NaSrFeF6 (space group P2_12_12_1) by r2SCAN+U -> saturation magnetisation μ_0M_s 0.45 T
W6MoCr (space group Cmmm) by DFT-r2SCAN -> saturation magnetisation μ_0M_s 0.024 T, spin polarization P at the Fermi energy -2 %
Zr2VMn3 (space group P6_3/mmc) by DFT-r2SCAN -> saturation magnetisation μ_0M_s 0.47 T, spin polarization P at the Fermi energy 22 %
FeTaNb2Se10 (space group Pm) by r2SCAN+rVV10 -> saturation magnetisation μ_0M_s 0.091 T, spin polarization P at the Fermi energy 35 %
Mn2Pd5In (space group Pbam) by DFT-r2SCAN -> saturation magnetisation μ_0M_s 0.88 T, spin polarization P at the Fermi energy 53 %
Ti2Te2S (space group P2_1/m) by DFT-r2SCAN -> saturation magnetisation μ_0M_s 0.023 T, spin polarization P at the Fermi energy -21 %
SrAu3Sc4O12 (space group Im-3) by DFT-r2SCAN -> saturation magnetisation μ_0M_s 0.048 T, spin polarization P at the Fermi energy -79 %
Cr2NiRh5 (space group I4/mmm) by DFT-r2SCAN -> saturation magnetisation μ_0M_s 0.28 T, spin polarization P at the Fermi energy 23 %